Simulation summary

PBEsol ΔSCF on r2SCAN+rVV10 geometries gives a surface Al atom (bonded to 3 O, and to N of the adsorbate; 0.4 Å above the adsorbate-free surface's top heavy atom) beside reacted SiH3(NiPr2) (split into C6H16NSi (on Al and O) and H (on Al)) on clean α-Al2O3(0001) slab (0.73 nm⁻² coverage) (remark: its lab check passed, but had no case like this; other products may be lower) a ΔE_B(Al 2p3/2) relative to the substrate line of 0.34 eV.
r2SCAN ΔSCF on r2SCAN+rVV10 geometries predicts that a surface Al atom (bonded to 6 Ni and 3 Al, and to Cl of the adsorbate; 0.1 Å above the adsorbate-free surface's top heavy atom; one of 4 alike) beside intact adsorbed HfCl4 on bare (110) face of NiAl (1.08 nm⁻² coverage) (remark: its lab check passed, but had no case like this) has a ΔE_B(Al 2p3/2) relative to the substrate line of 0.34 eV, an initial-state contribution to the Al 2p3/2 core-level shift relative to the substrate peak of 0.51 eV and a screening component of the substrate-referenced aluminum 2p3/2 binding-energy shift of -0.17 eV.
HSE06 ΔSCF on r2SCAN+rVV10 geometries predicts that a surface Al atom (bonded to 3 N, and to C of the adsorbate; 0.1 Å above the adsorbate-free surface's top heavy atom) beside intact adsorbed C2H4 on bare (10-10) face of AlN (1.08 nm⁻² coverage) (remark: its lab check passed, but had no case like this) has a ΔE_B(Al 2p3/2) relative to the substrate line of 0.09 eV.
PBEsol ΔSCF on r2SCAN+rVV10 geometries gives a surface Al atom (bonded to 6 Ru and 2 Al, and to O of the adsorbate; level with the adsorbate-free surface's top heavy atom; one of 2 alike) beside reacted H2O2 (split into 2 × OH (on Al and Ru)) on bare (110) face of RuAl (1.00 nm⁻² coverage) (remark: its lab check passed, but had no case like this; other products may be lower) a ΔE_B(Al 2p3/2) relative to the substrate line of 0.67 eV.